Q: What does rev-vdW-DF2 give for atomic C on the Si-terminated C49-TiSi2(021) surface (axes a < c < b, 1.2 C atoms/nm², most stable site) (remark: the real surface would probably be partly covered by its own adatoms)?
A: The C height above the topmost atoms of the clean surface is 0.09 Å, the minimum C–Si interatomic distance is 1.78 Å, the minimum C–Ti interatomic distance is 2.21 Å and the C Bader charge is -2.15 e.

Q: What does rev-vdW-DF2 give for C at the transition state for diffusion into the stepped Rh(211) surface (between the most favorable site in the first 2.15 Å below the surface and the most favorable one 2.15–4.3 Å down, 1.4 C atoms/nm²)?
A: The C height above the topmost atoms of the clean surface is -2.97 Å, the minimum C–Rh interatomic distance is 1.83 Å and the C Bader charge is -0.38 e.